Computed values

InGaZnO<sub>4</sub> (amorphous), In atom (bonded to 5 O and 1 H; to 6 O without the defect; 2.23 Å from the defect) at an O vacancy holding one H (charge +1; as H on metal; the missing O was bonded to 2 In, 1 Ga and 1 Zn; nearest metals Ga at 2.0 Å, In at 2.3 Å, Zn at 2.3 Å, In at 2.4 Å and Zn at 3.3 Å) / r²SCAN (remark: not checked against measurements; a learned potential made the glass; without the cell's charged background, about 0.2 eV higher per unit of positive charge; with the core hole its sign may differ) / initial-state In 1s binding energy relative to the average for indium in the defect-free film: 0.38 eV / initial-state chemical shift of the In 1s XPS binding energy from the same atom's defect-free value: 0.37 eV